First-principles data

HfMoN2 [Pnma]; r2SCAN; a 5.481 Å; lattice constant b 3.025 Å; c 10.46 Å; theoretical density 11.59 g/cc; mean nearest-neighbour (NN) spacing 2.153 Å; minimum distance between any two atoms 2.108 Å
triclinic Pb₃SnSe₄ [P1̄, no. 2], neutral Sn vacancy, supercell size: 32 atoms, reference: pure elements; r2SCAN (remark: doubtful); E_form 1.1 eV
orthorhombic Hf₅In₃ [Cmmm, no. 65]; r2SCAN; density of states within about 0.4 eV of the Fermi energy 0.750 states/eV per atom
monoclinic Nb₂CrFe₂Ru [C2/m, no. 12]; PBEsol+DMFT; highest long-lived on-site d-electron moment in the paramagnetic (PM) phase 0.541 μ_B; maximum equal-time d-shell moment 2.004 μ_B; quasiparticle mass enhancement 1.462
SrLa₄Ag₅, (110) thin film, thickness ≈ 8 Å, Cd substituted for the outermost Ag; r2SCAN; calculated electronic band gap 0.0 eV
trigonal SrBeAsH [P3m1, no. 156], (112̄0)-oriented surface, 9.9 Å thick; MS-B86bl; calculated electronic band gap 1.6 eV
hexagonal LaCo₂ [P6/mmm, no. 191], (112̄0)-oriented surface, 9.7 Å thick; PBEsol; surface energy 1.7 J/m2
La2ScTaO7 [Imma], Cd substituting for Sc, 1 in 4; r2SCAN; net μ_spin per cell 1 μ_B; maximum site-projected spin moment 0.276 μ_B
LiNbO3-type MgTiO3 [R3c], W substituting for Ti, 1 in 8; GW (G0W0@HSE06); calculated largest spacing between adjacent energy levels near the Fermi level 3.411 eV; vs experiment: undoped MgTiO3 (R-3): band gap 3.7 eV (298 K)
hexagonal Ba₅Ga₅Sn [P6̄m2, no. 187], Hf on the Ba site (14-fold site), 1 of 15 replaced; LDA (remark: doubtful: it includes the strain energy of another functional's geometry); ΔE_sub 2.1 eV
tetragonal MgHfZrAg [P4mm, no. 99], (1 1 0)-oriented surface, 4.5 Å thick; LDA; work function φ 3.9 eV
CuMnTe2 [P-4m2], neutral Cu-on-Mn antisite, 32-atom cell, from the pure elements; MACE-MPA-0 (machine-learned potential); E_form 0.4 eV
Y3PdZn3Ge2 [P-62m]; PET-OMat-S (machine-learned potential); formation energy -0.8 eV per atom
tetragonal PdAsO₄ [I4₁md, no. 109], Sn on the As site, 1 of 6 replaced; OFR2 (remark: doubtful: it includes the strain energy of another functional's geometry); ΔE_sub -1.9 eV
monoclinic AlNbO4 [C2/m]; mTASK; calculated smallest valence-to-conduction band gap at the same k-point 5.005 eV
hexagonal Ta₃Zr₃GaBi₂ [P6̄2m, no. 189]; r2SCAN (remark: doubtful: the cell's symmetry or starting geometry may have kept it from a lower structure); formation energy -0.2 eV per atom